r²SCAN+U run on K2TiCl4 in Pbam, No. 55 finished: theoretical band gap = 2.33 eV
DD-r²SCANH with spin-orbit coupling run on GaAlSb2 in I-42d finished: theoretical band gap = 1.20 eV
DFT-HSE06 run on Rb2GaSb2 in Pnma finished: theoretical band gap = 1.46 eV
DFT-HSE06 run on La4Ga6O15 in Ima2, No. 46 finished: theoretical band gap = 4.78 eV